DFT results

AlAsInSb (R3m, #160) | r2SCAN meta-GGA | calculated largest Eg near the Fermi energy 0.270 eV | calculated electronic gap between occupied and empty levels 0.270 eV
Ge11Si4C (Pm), neutral Ge vacancy (site 7 of 11), 32-atom cell | DFT (PBE) | density of states N(E) averaged over approximately EF ± 0.4 eV 0.076 states/eV per atom
WS2, neutral S-on-W antisite in a sheet, 36-atom cell | DFT-LDA | electron affinity (EA) 5.1 eV
ilmenite-type LiO₃Ta, (0001) surface, 4.8-Å-thick slab | DFT (PBE) | ionization energy 6.6 eV
GeBi2Te4 (R3m), sheet, 1 layer | rVV10 | average nearest-neighbour interatomic distance 3.064 Å | out-of-plane distance between the outermost atoms 11.52 Å | unit-cell parameter a 4.373 Å
Co3O4 (I41/amd) | DFT (PBE) (remark: doubtful) | unit-cell parameter a 5.682 Å | lattice parameter c 8.029 Å
rock-salt CZr (Fm3̄m, #225), v_Zr⁰ center, 32-atom host supercell | DFT (PBE) | density of states N(E) averaged over approximately EF ± 0.4 eV 0.269 states/eV per atom
Al₂CdMgSc₄ (R3̄m, #166), In_Mg center, 1 out of 4 | DFT-LDA | unit-cell parameter a 4.791 Å | lattice parameter c 23.49 Å | average distance from the impurity site to the 8 nearest atoms 2.951 Å | relative change in volume per atom -0.034 %
HSi₄, ultrathin sheet, Br-terminated in place of the outermost H | DFT (PBEsol) | calculated direct gap Eg,dir 1.100 eV
Au₂GeNa₂Pb (Cm, #8), (010) surface, 6.9-Å-thick slab | DFT (PBE) | density of states N(E) averaged over approximately EF ± 0.2 eV 0.410 states/eV per atom
cubic double perovskite Ba₂MgO₆W, Cu_Mg center, 1 out of 4 | r2SCAN meta-GGA | net spin magnetization integrated over the cell 1 μ_B | largest local spin magnetic moment μ_spin 0.647 μ_B
rutile-type O₂Ru, v_O⁰ center, Ru-rich limit, 24-atom supercell | MACE-MPA-0 (machine-learned potential) | E_f 1.7 eV
ordered Sc₀.₅In₀.₅N (C2/m, #12), v_Sc⁰ center (site 2 of 2), 24-atom host supercell | WC (remark: doubtful) | net spin magnetization integrated over the cell 0.364 μ_B | largest local spin magnetic moment μ_spin 0.048 μ_B
GePdPtSi (Pmc2₁, #26), (010) surface, 12.3-Å-thick slab | vdW-DF-cx (remark: doubtful: it includes the strain energy of another functional's geometry) | γ_surf 2.1 J/m2
PtS₂Se₂Sn (P2/m, #10) | r²SCAN+rVV10 | calculated direct gap Eg,dir 1.387 eV
CuPt-ordered Al₀.₅Ga₀.₅As, (112̄0) surface, 6.0-Å-thick slab | DFT (PBE) | electron affinity (EA) 4.9 eV